- gaseous WF5(NEt2), name: (diethylamido)pentafluorotungsten: binary-encounter-Bethe (BEB) theory on Hartree-Fock orbitals with an ωB97M-V threshold (remark: not checked against measurements; Hartree-Fock's electronic state may differ from DFT's) total electron-impact ionization cross section at 70 eV 18.1 Å², total electron-impact ionization cross section at 100 eV 18.9 Å², total electron-impact ionization cross section at 200 eV 16.6 Å², total electron-impact ionization cross section at 500 eV 10.5 Å², total electron-impact ionization cross section at 1000 eV 6.61 Å²
- the gas-phase reaction AlBr2 → AlBr + Br: a collision-limit estimate on PBE0-D3(BJ) (remark: not checked against measurements) log10 of the upper limit to the high-pressure-limit rate constant (s⁻¹) at 200 °C -11.6, log10 of the upper limit to the high-pressure-limit rate constant (s⁻¹) at 300 °C -7.0, log10 of the upper limit to the high-pressure-limit rate constant (s⁻¹) at 400 °C -3.7
- interstitial H in amorphous InGaZnO4, charge -1, with H bonded to Zn at 1.59 Å, Zn at 1.75 Å, and 2.48 Å from the nearest O: r2SCAN meta-GGA (remark: a learned potential made the glass; this method's wavenumbers just missed their lab check) maximum harmonic vibrational wavenumber of H 1818 cm-1, QTAIM charge of H -0.41 e
- Al in place of Hf paired with a vacancy of O at the 180° domain wall on (100) in polar orthorhombic (Pca21) Hf0.5Zr0.5O2, with the tetragonal pattern kept and the polar layers in register, cations ordered in planes that alternate along c, charge +1, defect at (0, 0, 0) and (0.25, -0.25, -0.25) of the non-polar parent's cell, 3-fold O site, one defect per 51 Å² of wall: r2SCAN on r2SCAN+rVV10 geometries (remark: not checked against measurements; uncorrected for its images' field, which can attract the wall) defect energy offset between the two domains, magnitude 0.507 eV
- dissociation of adsorbed SiHF₃ into adsorbed SiF₃ and an adsorbed H atom on Ni-terminated δ-Ni₂Si(100) (axes b < a < c): rev-vdW-DF2 (remark: this method missed its lab check; it probably has a faster way to split) forward activation barrier from the adsorbed reactant 0.10 eV, transition-state energy relative to the gas-phase reactant -0.94 eV
- SiH₃Cl(ads) on TiSi₂(111) (C54 phase, Si termination) with a precoverage of 8.8 Si/nm², surface cell area 1.36 nm²: r2SCAN+rVV10//rev-vdW-DF2 (remark: the same calculation in rev-vdW-DF2 missed its lab check on clean surfaces) E_ads (negative if bound) -0.31 eV
- α-PbO2-type TiO2 with 2 Ca for Ti and 2 O vacancies in 8 formula units, relaxed to zero stress, lowest-energy configuration sampled: HSE06 on r2SCAN+rVV10 geometries (remark: the same calculation in r2SCAN+rVV10 missed its lab check; the rutile cell is probably only metastable; the rutile cell is partly reconstructed; the α-PbO2-type cell is probably only metastable; the α-PbO2-type cell is partly reconstructed; these methods wrongly put other TiO2 phases below rutile; the α-PbO2-type cell's phonons weren't tested) relative phase energy E − E(rutile) -63.8 meV per formula unit
- ZrAu4 in Pnma, r2SCAN structure, axes b < a < c: HSE06 + Boltzmann transport with a constant relaxation time (remark: the same calculation in r2SCAN missed its lab check on Hall coefficients for a constant mean free path) low-field Hall coefficient R_0 for H ∥ a at T = 295 K -6.07 ×10⁻¹⁰ m³/C, low-field Hall coefficient R_0 for H ∥ b at T = 295 K -9.03 ×10⁻¹⁰ m³/C, ordinary weak-field Hall coefficient at 295 K with the field along the c axis (negative for electron-like carriers) -4.37 ×10⁻¹⁰ m³/C, ordinary ⟨R_H⟩ (295 K, B → 0, orientation average) -6.49 ×10⁻¹⁰ m³/C
- an isolated pair of neutral Cu and Se atoms, lowest electronic state found, spin-unrestricted: scalar-relativistic r2SCAN net number of unpaired electrons at 0.6 Å 1, net number of unpaired electrons at 0.7 Å 1, net number of unpaired electrons at 0.8 Å 1, net number of unpaired electrons at 0.9 Å 1, net number of unpaired electrons at 1 Å 1, net number of unpaired electrons at 1.1 Å 1
- surface reaction CO₂_ads → CO_ads + O_ads on single-crystal Ni(111): RPBE//rev-vdW-DF2 (remark: not checked against measurements) reaction energy with each species adsorbed separately -0.49 eV
- IrAl in No. 221, isolated 1.05 nm thick (100) slab, 7 atomic layers, Al-terminated on both sides, T = 300 K, transport along [011]: PBEsol + non-self-consistent spin-orbit coupling on rescaled r2SCAN geometries (remark: not checked against measurements; run without spin, though it may be magnetic) ballistic conductance per unit width G/W 7.75 G₀/nm, Sharvin conductance per unit area 0.573 ×10¹⁵ S/m², specific ballistic conductance (G/A) divided by its bulk value 1.87, conductivity normalised by its bulk value at the same constant τ 1.11
- Rh(CO)₄(ads) → Rh(CO)₃(ads) + CO(ads) on O-covered Rh(111), initial O coverage 4.0 atoms nm⁻², surface cell area 1.01 nm²: rev-vdW-DF2 (remark: the search may have missed a lower arrangement of the layer) stretched Rh-O bond length in the TS geometry (bond breaking) 2.87 Å, imaginary frequency of the transition state (magnitude, rigid slab) 72 cm-1, transition-state net Bader charge of the adsorbate -0.27 e, ZPE difference between transition state and initial state -0.01 eV